Computed values

Formula; Symmetry; System; Theory; Computed band-gap energy [eV]
V5Cr4Ni; P4/mmm; -; HSEsol; 0.00
CaCu₉Cd₂; -; (100) slab, t ≈ 8 Å, outermost Cd atoms replaced with Zn; DFT-HSE06; 0.00
LaNiCu2; P-1; (110) surface, 12.1 Å film; DFT-HSE06; 0.00
ZnHfO₃; Pnma; -; DFT-HSE06; 4.74
WMoC(10-10); P-3m1; slab thickness = 10.5 Å; r2SCAN+SOC; 0.00
TaNbW2; P4/mmm; -; DFT-PBEsol; 0.00
WSb₂S(010); C2/m; slab thickness = 4.8 Å; DFT-r2SCAN; 0.57
LaFAt₂; R3m; 2D sheet, 4-layer stack; r2SCAN+D3(BJ); 2.45
Zn₄HgSeTe₄; P1; -; B1WC; 1.52
La₂IrRh₂Hg; C2/m; -; DFT-HSE06; 0.00
Sr₂Sn₂Bi; -; (110) slab, ~9 Å thick, indexed on the ordered crystal's axes, outermost Sn replaced by Ge; DFT-PBEsol; 0.00
V₆Mo(11-20); R-3; slab thickness = 11.1 Å; DFT-PBEsol; 0.00